First-principles data

Compound; Space group; Case; Functional; Remark; Result
Ge; -; C–S defect pair (C_Ge–S_Ge), at the measured lattice, charge 0, atom: S with 3 Ge at 2.40 Å, part of the defect; HSE06 ΔSCF on r²SCAN geometries; "such values missed their lab check, which had only other elements; one k-point can split like atoms by about 0.3 eV"; core-level S 2p binding-energy shift (relative to S on Ge's site at charge 0) 0.25 eV
zinc-blende ZnS; F-43m; vacancy of S next to a vacancy of Zn, charge -2, atom: S with 3 Zn at 2.26 Å, 2.2 Å from the defect; r²SCAN ΔSCF; such values missed their lab check, which had only other elements; "core-level S 2p binding-energy shift (relative to the perfect crystal) -1.56 eV; initial-state part of the S 2p shift (relative to the perfect crystal) -1.61 eV; final-state (screening) part of the S 2p shift (relative to the perfect crystal) 0.05 eV"